GGA-PBEsol run on 24R-SiC (R3m), Se substituting for C (site 7 of 8), 12.5% Se finished: theoretical energy of the lowest unoccupied state relative to the highest occupied state = 0.000 eV